DFT results

AgAlTe$_2$ [I$\bar{4}$2d, No. 122], (1 1 0) slab, 13.2 Å film by LDA → ionization potential (IP) 5.51 eV
rock-salt CdO, F incorporated on the O sublattice, 1 in 16 by PBE (remark: doubtful) → substitution energy E$_{sub}$ -1.42 eV
FeB-type HfSi by RPBE → N(E) within ~0.2 eV of E$_F$ 0.228 states/eV per atom
Al$_2$O$_3$, thin film exposing the (100) face, about 12 Å thick, with In for the outermost Al by RPBE → ionization potential (IP) 6.34 eV